We ran PET-OMat-S (machine-learned potential) on a neutral aluminum-on-indium antisite (AlIn) (site 2 of 5) in In5Al3P7Sb (Pm) (32-atom cell, chemical potentials of the pure elements) and found that its formation energy E_f is -0.76 eV.
When LaCoN3 (P-1) is calculated with HSE06, the theoretical largest gap near E_F is 1.430 eV and the theoretical ε(lowest unoccupied) − ε(highest occupied) is 1.430 eV.
We ran r2SCAN+D3(BJ) on the (110) surface of Zr4AuIn3 (P4/mmm) (4.4 Å thin film) and found that its density of electronic states g(E) within roughly 0.2 eV on either side of the Fermi level is 1.659 states/eV per atom.
We ran PBEsol on a neutral native fluorine interstitial (F_i) in LuF3 (Pm-3m) (periodic cell with 32 atoms) and found that its net spin magnetic moment per cell is 1 Bohr magnetons and its highest spin moment of any atom is 0.454 Bohr magnetons.
We ran r2SCAN+D3(BJ) on a neutral iodine monovacancy (VI) (site 2 of 2) in NbCl2I2 (Immm) (40-atom cell, chemical potentials of the pure elements) and found that its formation energy E_f is 2.22 eV.
When a gallium dopant on a silicon site (GaSi) (6-fold site) in BaSi4O9 (P-6c2) (1 out of 8) is calculated with HSE06 (remark: doubtful: it includes the strain energy of another functional's geometry), the energy of substitution is 5.77 eV.
We ran r²SCAN on a neutral titanium-on-tungsten antisite (TiW) in Ti2W (P-3m1) (in the titanium-rich limit, using a cell of 27 atoms) and found that its formation energy E_f is 0.32 eV.
We ran r2SCAN+rVV10 on the (11-20) surface of KZnP (P-6m2) (10.1 Å thin film) and found that its IP is 3.76 eV.